Calculated properties

RPBE//rev-vdW-DF2 predicts that the reaction NO* → N* + O* on Si-terminated ZrSi2(021) (axes c < a < b) (remark: the surface itself rearranges; no saddle was found on the path) has an energy of the proposed path's top above the adsorbed reactant of 0.23 eV.
r2SCAN+rVV10//rev-vdW-DF2 gives the reaction CuCl* → Cu* + Cl* on Al-terminated θ-CuAl2(001) precovered with 3.4 CH3CH(CH2)CH3 per nm² (A = 1.46 nm²) (remark: the same calculation in rev-vdW-DF2 missed its lab check on clean surfaces' barriers; the surface itself rearranges; the layer rearranges into a higher form than its reference, and a lower one may exist; no saddle, as the path falls straight to the products) an energy of the proposed path's top above the adsorbed reactant of 0.13 eV, an energy of the proposed path's top above the separately adsorbed products of 0.74 eV and an energy of the proposed path's top relative to the gas-phase reactant of -3.52 eV.
rev-vdW-DF2 gives O–O bond breaking (O2* → 2 O*) on Ru(0001) at an acac precoverage of 2.5 per nm² (1.59 nm² cell, acac: acetylacetonate) (remark: this method missed its lab check on clean surfaces' barriers; an adsorbed state may be short-lived; the barrier may be far too high, as the top wasn't joined to the reactant; no saddle, as the path falls straight to the products) an energy of the proposed path's top above the adsorbed reactant of 0.39 eV.
optB88-vdW//rev-vdW-DF2 gives splitting of Ti(HI)NI3* into TiNI3* + HI* on the mixed nitrogen/titanium-terminated TiN(100) surface (remark: the same calculation in rev-vdW-DF2 missed its lab check; no saddle was found on the path) an energy of the proposed path's top above the adsorbed reactant of 0.13 eV.
optB88-vdW//rev-vdW-DF2 predicts that the reaction Zn(C2H5)2F* → Zn(C2H5)2* + F* on Mo(110) (remark: the same calculation in rev-vdW-DF2 missed its lab check; a bond is so stretched that an adsorbate may be little more than its pieces; the path may not begin at the reactant's pose; no saddle was found on the path) has an energy of the proposed path's top above the adsorbed reactant of 0.00 eV.
optB88-vdW//rev-vdW-DF2 predicts that the fragmentation of adsorbed SiICH2CHCH2 into CH2CHCH2 and SiI adspecies on Si-terminated NiSi2(111) (remark: the same calculation in rev-vdW-DF2 missed its lab check; no saddle, as the path falls straight to the products) has an energy of the proposed path's top above the adsorbed reactant of 0.65 eV.
optB88-vdW//rev-vdW-DF2 gives the reaction Cu(CH3N(CH3)CH2C(CH3)O)(dmap)* → Cu(dmap)* + CH3N(CH3)CH2C(CH3)O* on Cu(111) (dmap: 1-dimethylamino-2-propoxide) (remark: the same calculation in rev-vdW-DF2 missed its lab check; no saddle was found on the path; the top lies below the separated reactants or products) an energy of the proposed path's top above the adsorbed reactant of 0.12 eV.
RPBE//rev-vdW-DF2 gives the surface reaction cyclo[C(CH3)(SiCl)CHCHCHCH](ads) → MeCp(ads) + SiCl(ads) on PtSi(011) with Si termination (b < a < c setting) (remark: the surface itself rearranges; no saddle, as the path falls straight to the products) an energy of the proposed path's top above the adsorbed reactant of 0.62 eV.
rev-vdW-DF2 gives the elementary step Ir(cyclo[CCHCHCHCH])(COD)* → Ir(COD)* + cyclo[CCHCHCHCH]* over Ir(211) (cod: 1,5-cyclooctadiene) (remark: this method missed its lab check; no saddle, and the path may rise further) an energy of the proposed path's top above the adsorbed reactant of 0.55 eV.
r2SCAN+rVV10//rev-vdW-DF2 gives SiClF* dissociation to SiF* and Cl* on C54-phase TiSi2(131) with mixed Si/Ti termination (indexed with a < b < c) (remark: the same calculation in rev-vdW-DF2 missed its lab check; no saddle was found on the path) an energy of the proposed path's top above the adsorbed reactant of 0.02 eV.
rev-vdW-DF2 predicts that the splitting of adsorbed MoO2Br into adsorbed MoOBr and one oxygen adatom on the silicon-terminated (10-11) plane of hexagonal MoSi2 (remark: this method missed its lab check; no saddle, as the path falls straight to the products) has an energy of the proposed path's top above the adsorbed reactant of 0.89 eV.
rev-vdW-DF2 gives the reaction Al(N(CH3)2)F2* → Al(N(CH3)2)F* + F* on Al/Co-terminated CoAl(110) (remark: this method missed its lab check; no saddle was found on the path) an energy of the proposed path's top above the adsorbed reactant of 0.66 eV and an energy of the proposed path's top relative to the gas-phase reactant of -1.57 eV.